MACE-MPA-0 (machine-learned potential) predicts that NiCu5 in P4/mmm has a formation energy of 0.0 eV per atom.

DFT-PBE predicts that Pd2Au3Cu2Si3 in P2/m (remark: doubtful) has a density of states within about 0.2 eV of the Fermi level of 0.306 states/eV per atom.

DFT-PBEsol gives CaIn2Si2 in P4mm a lattice constant a of 4.349 Å, a lattice constant c of 7.152 Å, a density of 4.000 g/cm³, a mean distance to the nearest neighbour of 2.774 Å, a shortest distance from Si to its first shell of neighbours of 2.685 Å and a longest distance from Si to its first shell of neighbours of 3.168 Å.

DFT-PBE gives bismuth tantalate (BiTaO4) in Cmc2_1 (-0.75% [100] uniaxial strain) a longest distance from O to its first shell of neighbours of 2.389 Å and a mean transverse strain of 0.330 %.